First-principles data

Compound  Space group  Theory  Result
iridium(III) iodide  R$\bar{3}$, rhombohedral  r2SCAN+rVV10  electric field gradient (EFG) V$_{zz}$ at iridium nuclei 3.90 ×10²¹ V/m²; EFG asymmetry parameter η at the Ir site 0.00; abs(C$_Q$) for Ir 76.9 MHz; highest Ir NQR frequency 38.4 MHz
Ca$_6$OZn$_2$  P2$_1$/c, monoclinic  DFT (r2SCAN)  electric field gradient (EFG) V$_{zz}$ at zinc nuclei -2.86 ×10²¹ V/m²; EFG asymmetry parameter η at the Zn site 0.91; abs(C$_Q$) for Zn 8.44 MHz; highest Zn NQR frequency 2.26 MHz; electric field gradient (EFG) V$_{zz}$ at oxygen nuclei 0.63 ×10²¹ V/m²; EFG asymmetry parameter η at the O site 0.82
BaCa$_4$Rh  C2/c, monoclinic  DFT (r2SCAN)  electric field gradient (EFG) V$_{zz}$ at barium nuclei 5.27 ×10²¹ V/m²; EFG asymmetry parameter η at the Ba site 0.14; abs(C$_Q$) for Ba 30.1 MHz; highest Ba NQR frequency 15.1 MHz
Fe$_3$IrSi$_4$Y$_4$  P$\bar{4}$m2, tetragonal  DFT (r2SCAN)  electric field gradient (EFG) V$_{zz}$ at iridium nuclei 10.5 ×10²¹ V/m²; EFG asymmetry parameter η at the Ir site 0.35; abs(C$_Q$) for Ir 208 MHz; highest Ir NQR frequency 106 MHz